Calculated properties

Within rVV10, Pt3GeSe4Te4 (space group Cm, no. 8) (remark: doubtful: the cell and its end members may not have kept one structure) is found to have a mixing energy relative to PtSeTe and GeSeTe in the P21/m structure of 0.999 meV atom⁻¹.

PtGeSe2Te2 (space group P-1) was studied in rVV10 (remark: doubtful: the cell and its end members may not have kept one structure), where its mixing energy relative to PtSeTe and GeSeTe in the P21/m structure equals 18.34 meV atom⁻¹.